Experimentally, Sc2O3 (Ia-3) has a band gap of 5.7 eV.
Q: What does r2SCAN+D3(BJ)-ATM give for Sc₂O₃ in R3̄c?
A: The calculated E_g is 4.77 eV.

Task: estimate the PET-OMAD-S (machine-learned potential) result for GaAl₂Lu₂N₅ in R3̄m (uniaxial strain ε = -3.6% along [11̄00]).
Answer: strain energy per atom 17.80 meV atom⁻¹ and uniaxial stress σ (positive in tension) -14.98 GPa

Task: estimate the LDA result for ZrHfY₄N₆ in C2/m ((001) biaxial strain, ε = -3.6%).
Answer: DOS near E_F (about ±0.4 eV) 0.188 states/eV per atom

Q: What does BEEF-vdW give for Pb3CdSe2Te2 in R-3m (remark: doubtful: it includes the strain energy of another functional's geometry)?
A: The formation energy per atom is -0.45 eV/atom.